Compound & System & Theory & Remark & Result \\
\hline
gas-phase reaction MoF6 + Si(CH3)(OSiH3)3 → Mo(CH3)F5 + SiF(OSiH3)3 & second reactant: a molecular model of a methyl; surface modeled: a low-k organosilicate & PW6B95-D3(BJ)//ωB97X-D3(BJ) & not checked against measurements & enthalpic barrier at 298 K from infinitely separated reactants along the singlet reaction path 180.0 kJ/mol \\
the gas-phase reaction Y(EtCp)3 + HF → Y(EtCp)2F + EtCpH & - & r2SCAN-D4//PBE0-D3(BJ) & not checked against measurements; the reactants first form a complex; the barrier from the reactants' complex may be much higher & Δ‡H (one step, 298 K, from separated reactants) -48.6 kJ/mol \\
the gas-phase reaction AsH2(OH) → AsH + H2O & - & CCSD(T)//PBE0-D3(BJ) & not checked against measurements; the products need a change of spin & ΔH^‡(298 K), single step 214.7 kJ/mol \\
the gas-phase reaction cyclo[CH2CH2CH2CH2CH2CH2CH2CH2] → cyclo[CH2CH2CH2CH2CH2CH2CHCH] + H2 & - & rev-vdW-DF2//PBE0-D3(BJ) & the same calculation in ωB97M-V missed its lab check on main-group barriers & ΔH‡_298 (single step) 434.2 kJ/mol \\
gas-phase reaction B(OEt)3 → BH(OEt)2 + MeCHO & - & CCSD(T)//PBE0-D3(BJ) & not checked against measurements & ΔH^‡(298 K), single step 292.5 kJ/mol \\
ligand redistribution GeH$_{4}$(g) + Zn(C$_{2}$H$_{5}$)$_{2}$(g) → GeH$_{3}$CH$_{2}$CH$_{3}$(g) + ZnH(C$_{2}$H$_{5}$)(g) & - & PBE0-D3(BJ)//ωB97X-D3(BJ) & not checked against measurements & enthalpic barrier at 298 K from infinitely separated reactants along the singlet reaction path 138.6 kJ/mol \\
the gas-phase reaction HfCl4 + NH3 → HfCl3(NH2) + HCl & - & ωB97M-V//PBE0-D3(BJ) & not checked against measurements; the saddle lies below the separated products; the barrier from the reactants' complex may be much higher & Δ‡H (one step, 298 K, from separated reactants) 69.9 kJ/mol; G$_{TS}$ − ΣG(separated reactants) at 298 K and 1 bar, one step 109 kJ/mol; G$_{TS}$ − ΣG(separated reactants) at 500 K and 1 bar, one step 136 kJ/mol; G$_{TS}$ − ΣG(separated reactants) at 700 K and 1 bar, one step 163 kJ/mol \\
gas-phase reaction Zn(OtBu)2 + H2S → Zn(OtBu)(SH) + tBuOH & - & r2SCAN-D4//PBE0-D3(BJ) & not checked against measurements; the reactants first form a complex; the barrier from the reactants' complex may be much higher & Δ‡H (one step, 298 K, from separated reactants) -28.5 kJ/mol \\
gas-phase reaction GaMe2(NHiPr) → GaMe2(NH2) + propene & - & CCSD(T)//PBE0-D3(BJ) & not checked against measurements & ΔH^‡(298 K), single step 298.6 kJ/mol \\
gas-phase reaction Ti(NEtMe)4 → TiH(NEtMe)3 + MeN=CHMe & - & ωB97M-V//PBE0-D3(BJ) & not checked against measurements & ΔH^‡(298 K), single step 177.8 kJ/mol; Δ‡G (one step, 298 K, 1 bar) 187 kJ/mol; Δ‡G (one step, 500 K, 1 bar) 191 kJ/mol; Δ‡G (one step, 700 K, 1 bar) 194 kJ/mol \\
gas-phase reaction In(NMe2)3 + H2S → In(NMe2)2(SH) + HNMe2 & - & ωB97M-V & not checked against measurements; the reactants first form a complex; the barrier from the reactants' complex may be much higher & Δ‡H (one step, 298 K, from separated reactants) -28.0 kJ/mol; G$_{TS}$ − ΣG(separated reactants) at 298 K and 1 bar, one step 21 kJ/mol; G$_{TS}$ − ΣG(separated reactants) at 500 K and 1 bar, one step 53 kJ/mol; G$_{TS}$ − ΣG(separated reactants) at 700 K and 1 bar, one step 85 kJ/mol; entropy of activation at 298 K and 1 bar (elementary step, from separated reactants) -165 J/(mol K) \\
gas-phase reaction SbH2(NEtMe) → SbH + HNEtMe & - & ωB97M-V//PBE0-D3(BJ) & not checked against measurements; the products need a change of spin & ΔH^‡(298 K), single step 168.9 kJ/mol; Δ‡G (one step, 298 K, 1 bar) 169 kJ/mol; Δ‡G (one step, 500 K, 1 bar) 170 kJ/mol; Δ‡G (one step, 700 K, 1 bar) 170 kJ/mol \\
reaction of TiF$_{4}$ with HCl to form TiClF$_{3}$ and HF in the gas phase & - & r2SCAN-D4//ωB97X-D3(BJ) & the same calculation in ωB97M-V missed its lab check on activation energies & enthalpic barrier at 298 K from infinitely separated reactants along the singlet reaction path 33.3 kJ/mol \\
gas-phase silylation reaction CuI + Si$_{2}$H$_{6}$ → Cu(SiH$_{3}$) + SiH$_{3}$I & - & r2SCAN-D4//ωB97X-D3(BJ) & not checked against measurements; the saddle lies below the separated products & enthalpic barrier at 298 K from infinitely separated reactants along the singlet reaction path -51.1 kJ/mol \\
the gas-phase ligand exchange Si(CH3)3(N(CH3)2) + Al(CH3)3 → Si(CH3)4 + Al(N(CH3)2)(CH3)2 & - & PBE0-D3(BJ)//ωB97X-D3(BJ) & not checked against measurements & enthalpic barrier at 298 K from infinitely separated reactants along the singlet reaction path 55.1 kJ/mol \\
gas-phase reaction In(vinyl)3 → InH(vinyl)2 + C2H2 & - & PBE0-D3(BJ) & not checked against measurements & ΔH^‡(298 K), single step 224.7 kJ/mol; Δ‡S (one step, 298 K, 1 bar) 18 J/(mol K) \\
the gas-phase reaction B(NEt2)3 + HF → BF(NEt2)2 + HNEt2 & - & r2SCAN-D4//PBE0-D3(BJ) & not checked against measurements; the barrier from the reactants' complex may be much higher & Δ‡H (one step, 298 K, from separated reactants) 29.9 kJ/mol \\
gas-phase reaction MoO2Br2 + SiCl(OSiH3)3 → MoO(OSi(OSiH3)3)Br2Cl & second reactant: a molecular model of a chloride; surface modeled: silica & ωB97M-V//ωB97X-D3(BJ) & not checked against measurements; another of the model's groups binds in the highest saddle, which may lie too low & enthalpic barrier at 298 K from infinitely separated reactants along the singlet reaction path 74.3 kJ/mol \\
Co(CO)$_{3}$ + H$_{2}$O → CoH(OH)(CO)$_{3}$ (gas phase, oxidative addition) & - & ωB97M-V//ωB97X-D3(BJ) & this method missed its lab check on activation energies & enthalpic barrier at 298 K from infinitely separated reactants along the doublet reaction path 98.4 kJ/mol \\
the gas-phase reaction Al(dmap)I2 → Al(CH3N(CH2)CH3)I2 + CH3CHO & dmap: 1-dimethylamino-2-propoxide & RPBE//PBE0-D3(BJ) & the same calculation in ωB97M-V missed its lab check on main-group barriers & ΔH‡_298 (single step) 219.5 kJ/mol \\
gas-phase reaction H2O + cyclo[OSiH2OSiH2] → HOSiH2OSiH2OH & second reactant: a molecular model of a siloxane ring of two Si; surface modeled: silica & CCSD(T)//ωB97X-D3(BJ) & not checked against measurements & enthalpic barrier at 298 K from infinitely separated reactants along the singlet reaction path 48.2 kJ/mol \\
insertion reaction WF$_{6}$ + SiCl$_{2}$ → W(SiCl$_{2}$F)F$_{5}$ in the gas phase & - & PBE0-D3(BJ)//ωB97X-D3(BJ) & the same calculation in ωB97M-V missed its lab check on activation energies & enthalpic barrier at 298 K from infinitely separated reactants along the singlet reaction path 39.5 kJ/mol \\
gas-phase reaction Ru(EtCp)Et(CO)2 + NH3 → RuEt(NH2)(CO)2 + EtCpH & - & ωB97M(2)//PBE0-D3(BJ) & not checked against measurements; the saddle lies below the separated products; the barrier from the reactants' complex may be much higher & Δ‡H (one step, 298 K, from separated reactants) 166.5 kJ/mol \\
gas-phase reaction SiH2Me2 + HF → SiHMe2F + H2 & - & PBE0-D3(BJ) & not checked against measurements; the barrier from the reactants' complex may be much higher & Δ‡H (one step, 298 K, from separated reactants) 108.0 kJ/mol; entropy of activation at 298 K and 1 bar (elementary step, from separated reactants) -133 J/(mol K) \\